Computed values

Mg₂InAsN₄ [Pmn2₁], temperature: 300, mass of: As, mass: 121.8 by Boltzmann equation in the hybrid HSE06, with As's mass set to 121.8 -> proportion of lattice thermal conductivity due to interband phonon tunnelling at room temperature (Boltzmann transport, HSE06, modified mass for one element) 0.32 %, HSE06-BTE ratio of four-phonon to total scattering for heat-conducting modes at room temperature, with the mass of one atomic species altered 2.4 %, median mean free path for heat conduction at room temperature from the phonon Boltzmann equation with HSE06 and a modified mass for one element 345.0 nm, a-axis lattice thermal conductivity at room temperature (BTE, HSE06, atomic mass of one element modified) 47.89 W/(m K), b-axis lattice thermal conductivity κ_lat at room temperature with mass substitution on one element (HSE06, phonon BTE) 31.71 W/(m K), κ_ph parallel to c at room temperature from the Peierls–Boltzmann equation at the HSE06 level, with one element assigned a different mass 44.51 W/(m K)
Sc₆SbSe₃ [P2₁/m] by DFT-r2SCAN -> net spin moment 0.00 μB/atom
ordered Cd₀.₂Zn₀.₈O [P3m1], (112̄1) facet by DFT-r2SCAN -> surface energy 1.04 J/m2
Ca2TeSe [R3m] by r2SCAN+rVV10 -> compression modulus 31 GPa